We ran DFT-PBEsol on tetragonal YVO4 in I41/amd (temperature: 600) and found that its phonon contribution to the thermal conductivity along c at 600 K (Peierls–Boltzmann equation, GGA-PBEsol) is 5.27 W/mK.